Cu at the Σ5 (310)[001] symmetric tilt grain boundary in bcc Mo, Mo-site substitution, solute areal density 1.27 nm⁻² / r²SCAN + Landauer transport (remark: this method missed its lab check on pure metals' clean boundaries; may not be converged) / RA_doped − RA_clean: 0.134 fΩ m² / resistance-area product: 0.802 fΩ m² / average electron reflection coefficient: 49.6 % / G/A (Landauer): 0.6182 ×10¹⁵ S/m²